Computed values

When Zn₃Ir₄Si [Im-3m] is calculated with r²SCAN, the net spin moment is 0.00 μB/atom. When Au₃₂SeS₁₅ [P-43m] is calculated with B3LYP, the net spin moment is 0.00 μB/atom. We ran r²SCAN+U on MnW7(P2O7)8 [P-1] (remark: the magnetic order is undecided) and found that its net spin moment is 0.21 μB/atom. When Bi₂Ge₂Te₅ [P-3m1] is calculated with HSE06+D3, the net spin moment is 0.00 μB/atom. We ran r²SCANh on Rb₂MoS₄ (dirubidium tetrathiomolybdate) [Pnma] and found that its net spin moment is 0.00 μB/atom. When Y₂₇GeN₂₆ [Fm-3m] is calculated with HSE (remark: the magnetic order is undecided), the net spin moment is 0.02 μB/atom. We ran r²SCAN on Ba4CaZr5O15 [P4/mmm] and found that its net spin moment is 0.00 μB/atom. We ran r²SCAN on ZrRb₂Te₃ [P2₁/c] and found that its net spin moment is 0.00 μB/atom. We ran r²SCAN on Pt₂TmB [P6₂22] (remark: 4f moments left out) and found that its net spin moment is 0.00 μB/atom. We ran HSE on MgZn₂As₂O₈ [P2₁/c] and found that its net spin moment is 0.00 μB/atom. We ran r²SCAN+rVV10 on Sc₅Sb₄Te [I4/m] and found that its net spin moment is 0.00 μB/atom. When Bi17In6GaO36 [P1] is calculated with r²SCANh, the net spin moment is 0.00 μB/atom. We ran r²SCAN on Pt₄CeCa₃ [I4/mmm] (remark: the magnetic order is undecided) and found that its net spin moment is 0.11 μB/atom. When PtZr₃N [Cmcm] is calculated with r²SCAN, the net spin moment is 0.00 μB/atom. We ran HSE on In₁₈Mo₂O₃₆S [P-3] and found that its net spin moment is 0.00 μB/atom. When GaAu₂Pd₅ [I4/mmm] is calculated with r²SCAN (remark: the magnetic order is undecided), the net spin moment is 0.05 μB/atom.